Simulation summary

* amorphous InGaZnO4 of low density (5.24 g/cm³), Zn atom (bonded to 4 O at 1.87 to 2.10 Å), defect-free, quenched sample 6: DFT (r2SCAN) (remark: such values missed their lab check; a learned potential made the glass; the sign means little, as η is near 1) quadrupole coupling C_Q of ⁶⁷Zn 29.9 MHz, field-gradient asymmetry η 0.99